Simulation summary

zinc-blende AlP (uniaxially strained by +1.5% along [001]) was studied in LDA, where its static dielectric constant ε0 equals 10.5. As measured, unstrained AlP (F-43m) has a static permittivity of 9.8 (300 K).
BiBrO in Pnma, no. 62 (under biaxial strain of +2.25% in the (001) plane, other dimensions fixed) was studied in r2SCAN, where its static dielectric constant ε0 equals 29.7.